Simulation summary

tantalum molybdenum selenide (TaMoSe4), neutral Ta antisite on the Mo site in a sheet, relative to the pure elements, supercell of 36 atoms
functional: HSE06
remark: doubtful: it includes the strain energy of another functional's geometry
formation energy: -1.09 eV